Calculated properties

We ran optB88-vdW on Au_Ti in Ruddlesden–Popper Sr3Ti2O7 in I4/mmm (1/8 substitution) (remark: doubtful) and found that its net spin moment of the cell is 0.111 μB and its largest spin moment on one atom is 0.048 μB.
We ran HSE06 on Ti substituting for Fe (12-fold site) in Fe5Al8 in I-43m (1 in 10) and found that its substitution energy is -1.06 eV.
We ran r²SCAN+SOC on SrCa2Au3(101) surface in P4/mmm (t_film = 3.4 Å) and found that its surface energy is 0.87 J/m².
We ran PBEsol on Al_In (site 1 of 3) in Pt3In2 in P63/mmc (1/16 substitution) and found that its substitution energy is -0.82 eV.